compound; symmetry; case; theory; remark; result; experimental value
Mg2PtPd3; Cmmm; neutral Pd vacancy (next to 4 Mg, 4 Pd and 4 Pt), 36-atom cell; DFT (PBEsol); -; average DOS within approximately ±0.4 eV of the Fermi level 0.512 states/eV per atom; -
Au5AgSi; P4/mmm; neutral Ag interstitial, 28-atom cell; AM05; -; average DOS within approximately ±0.4 eV of the Fermi level 0.296 states/eV per atom; -
cubic perovskite SrFeO3; Pm-3m; -; r2SCAN+rVV10; -; "average DOS within approximately ±0.4 eV of the Fermi level 0.164 states/eV per atom; degree of spin polarisation around EF 11.53 %; maximum local spin moment 3.298 μB"; ordered moment = 2.7 μB (cubic perovskite, for Fe, 77 K, stoichiometric, helical order)
TiRh5As; P4/mmm; Ir substituting for Rh (11-fold site), 1 in 20; HSE06 hybrid DFT; -; average DOS within approximately ±0.4 eV of the Fermi level 0.492 states/eV per atom; -
HfPtGe; P31m; Ir substituting for Pt, 1 in 9; OFR2; doubtful: the cells may differ in a second way, such as a distortion that only some of them made, so their differences needn't come from the stated change; average DOS within approximately ±0.4 eV of the Fermi level 0.364 states/eV per atom; -
Au5Sn; R32; -; vdW-DF-cx; -; average DOS within approximately ±0.4 eV of the Fermi level 0.278 states/eV per atom; -
four-layer hexagonal BaRuO3; -; cesium at the barium position (site 1 of 2), 1 in 8; BEEF-vdW; -; average DOS within approximately ±0.4 eV of the Fermi level 0.634 states/eV per atom; -
D019 Fe3Ge; -; lead at the germanium position, 16.7% Pb; DFT (PBEsol); -; "average DOS within approximately ±0.4 eV of the Fermi level 0.828 states/eV per atom; degree of spin polarisation around EF -25.39 %; total spin moment ms of the cell 37.79 μB; maximum local spin moment 2.164 μB"; -
HfZrIr2Ni2; Pm, monoclinic; -; DFT (PBEsol); -; "average DOS within approximately ±0.4 eV of the Fermi level 0.740 states/eV per atom; energy of mixing ΔE_mix (reference states: HfIrNi and ZrIrNi, both in space group Cmcm) 0.417 meV/atom"; -
Hf2AlN MAX phase; -; neutral interstitial nitrogen, 32-atom cell; r2SCAN meta-GGA; -; average DOS within approximately ±0.4 eV of the Fermi level 0.339 states/eV per atom; -
Y4BiAs2Se; P2/m, monoclinic; neutral arsenic vacancy (site 1 of 2), 32-atom cell; r2SCAN+D3(BJ)-ATM; -; average DOS within approximately ±0.4 eV of the Fermi level 0.304 states/eV per atom; -
Sn3Ge4Si5; Cm; neutral Ge vacancy (site 3 of 4), 24-atom cell; DFT-LDA; -; average DOS within approximately ±0.4 eV of the Fermi level 0.205 states/eV per atom; -
D022 NbAl3; I4/mmm, tetragonal; bismuth at the niobium position, 1 in 9; DFT (PBEsol); -; average DOS within approximately ±0.4 eV of the Fermi level 0.321 states/eV per atom; -
Pt2Ni2GeSi; P4mm, tetragonal; -; HISS; -; average DOS within approximately ±0.4 eV of the Fermi level 0.099 states/eV per atom; -
ZrAg2; I4/mmm, tetragonal; -; WC; -; average DOS within approximately ±0.4 eV of the Fermi level 0.551 states/eV per atom; -
Mg5Al9; R-3m, rhombohedral; neutral magnesium on the aluminum site (site 2 of 3), 56-atom cell; mBEEF; -; average DOS within approximately ±0.4 eV of the Fermi level 0.400 states/eV per atom; -